Calculated properties

1. bare Cu(100), ordered monolayer of the carboxylic acid C5H10O2 (R-COOH → RCOO* + ½ H2, R = butyl), 5.26 molecules per nm², 2 per cell: optB88-vdW on rev-vdW-DF2 geometries (remark: not checked against measurements; noisy by about 0.05 eV) work function of the unfunctionalized surface 4.83 eV